{"compound": "the reaction Ru(cyclo[CCHCHCHCH])(CH3)(CO)2* → Ru(CH3)(CO)2* + cyclo[CCHCHCHCH]* on Ru(0001)", "method": "harmonic transition-state theory on optB88-vdW//rev-vdW-DF2", "remark": "the same calculation in rev-vdW-DF2 missed its lab check on barriers", "lg(k_fwd/s⁻¹) at 200 °C": 2.6, "lg(k_fwd/s⁻¹) at 300 °C": 4.4, "lg(k_fwd/s⁻¹) at 400 °C": 5.7, "log10 of the reverse rate coefficient in s⁻¹ per surface site at 300 °C, for unit coverages of the reacting species": 11.1}
{"compound": "surface reaction CHCCH(ads) + O(ads) → CHCC(ads) + OH(ads) on Mo(321)", "method": "harmonic transition-state theory on r²SCAN+rVV10//rev-vdW-DF2", "remark": "the same calculation in rev-vdW-DF2 missed its lab check on barriers", "log10 of the forward reaction rate per site in s⁻¹ at unit coverages and 200 °C": -1.1, "log10 of the forward reaction rate per site in s⁻¹ at unit coverages and 300 °C": 1.4, "log10 of the forward reaction rate per site in s⁻¹ at unit coverages and 400 °C": 3.1, "log10 of the reverse rate coefficient in s⁻¹ per surface site at 300 °C, for unit coverages of the reacting species": 3.5}